rev-vdW-DF2 gives CO adsorbed on Al/Sc-terminated Al3Sc(111) (remark: some starts fell apart, so it may be short-lived) a shortest bond from adsorbate C to surface Sc of 2.23 Å and a C-O bond length within the adsorbate of 1.15 Å.
rev-vdW-DF2 predicts that CH$_{3}$NCCH$_{2}$ adsorbed on the (010) surface of ScSi with mixed Sc/Si termination (lattice parameters c < a < b) has a shortest bond from adsorbate C to surface Sc of 2.65 Å, a shortest bond from adsorbate C to surface Si of 1.90 Å, a shortest bond from adsorbate N to surface Sc of 2.30 Å, a longest C-H bond length within the adsorbate of 1.11 Å, a C-C bond length within the adsorbate of 1.42 Å and a longest C-N bond length within the adsorbate of 1.46 Å.